## tungsten silicide WSi2 [No. 139], Sb diffusing by the vacancy mechanism, substitutional on the Si site, paired with V_Si
r²SCAN results
remark: not checked against measurements; may not be converged with the cell's size
solute-vacancy binding energy (positive if they attract): 1.11 eV